Computed values

Al₄As₄Ga₂NP (Cm), +3% shear, axes [001] and [010] by HSE06 hybrid DFT (remark: without LO-TO splitting) -> top zone-centre optical mode 621 1/cm
SSeSn (I4₁md) by DFT (PBEsol) (remark: without LO-TO splitting) -> top zone-centre optical mode 298 1/cm
Ba2SnO4 (Pbam) by DD-RSH-CAM -> calculated band-gap energy 4.90 eV
Ti2RuRh (Fm-3m) by PET-OMat-S (machine-learned potential) -> mean atomic volume 14.8 Å^3/atom
zinc peroxide (Pa-3) by HSE06 hybrid DFT -> cell parameter a 4.885 Å, theoretical density 5.548 g/cm^3, mean nearest-neighbor separation 1.670 Å, shortest O–neighbor distance in the first coordination shell 1.451 Å, longest O bond length in the first coordination shell 1.451 Å [expt.: a = 4.871 Å (cubic, X-ray diffraction), density 5.5 g/cm³ (298 K)]
SbTa₂Ti (Ama2) by HSE06 hybrid DFT (remark: doubtful: it includes the strain energy of another functional's geometry) -> E_f -0.29 eV per atom
B₃N₂P (I-4m2), at a pressure of 9 GPa by r2SCAN meta-GGA -> mean atomic volume 7.4 Å^3/atom
AgIn₂Nb (P4/mmm) by r2SCAN meta-GGA -> mean atomic volume 19.4 Å^3/atom